formula; space group; case; theory; result
monoclinic PtSSe; C2/m, monoclinic; -; HSE12; calculated energy band gap 0.82 eV
Sr2Ni4AlGe3; P-4m2; neutral Al-on-Ni antisite (site 2 of 3), 30-atom cell; PBEsol; DOS within ~0.4 eV of E_F 0.624 states/eV per atom